Computed values

LDA gives a Ge-for-Al substitution in NiCu2Al in I4/mmm, #139 (dopant: Ge, 11.1%) a DOS near EF (about ±0.4 eV) of 0.430 states/eV per atom.
HSE06 gives a Ca-for-Ba substitution (20-fold site) in BaPt3 in C2/m, #12 (1 of 9 replaced) a DOS near EF (about ±0.4 eV) of 0.438 states/eV per atom.
HSE06 predicts that an As-for-S substitution (next to 1 Hf and 2 Ti) in HfTi2SnS8 in C2/m, #12 (1 of 32 replaced) has a DOS near EF (about ±0.4 eV) of 0.151 states/eV per atom.
HISS gives a neutral W-site vacancy (next to 4 Ta and 4 W) in TiTaW2 in F-43m, #216 (calculated in a cell of 32 atoms) a DOS near EF (about ±0.4 eV) of 0.709 states/eV per atom.
PBEsol predicts that Pd4Cu5 in Immm, #71 has a DOS near EF (about ±0.4 eV) of 0.627 states/eV per atom.
optB86b-vdW gives TiV14W12 in I4/mmm, #139 a DOS near EF (about ±0.4 eV) of 1.068 states/eV per atom.
r2SCAN predicts that a neutral Ge-site vacancy (site 2 of 4) in Co3NiGe8 in C2, #5 (calculated in a cell of 36 atoms) has a DOS near EF (about ±0.4 eV) of 0.407 states/eV per atom.
PBEsol predicts that a Ga-for-Si substitution (site 4 of 6) in Si8CGe7 in Pmm2, #25 (1 of 16 replaced) has a DOS near EF (about ±0.4 eV) of 0.150 states/eV per atom.
TM predicts that As substituting for Se (site 1 of 5) in Nb2Mo2S3Se5 in Cm (1 in 15) has a DOS near EF (about ±0.4 eV) of 0.469 states/eV per atom.
HSE06 predicts that Ti3Ga5 in Pmmm, #47 has a DOS near EF (about ±0.4 eV) of 0.357 states/eV per atom.
r2SCAN predicts that a neutral Hf-site vacancy in HfTiMo2N4 in C2/m, #12 (calculated in a cell of 32 atoms) has a DOS near EF (about ±0.4 eV) of 0.463 states/eV per atom.
AM05 gives Zr4CuGa in I422, #97 a DOS near EF (about ±0.4 eV) of 1.088 states/eV per atom.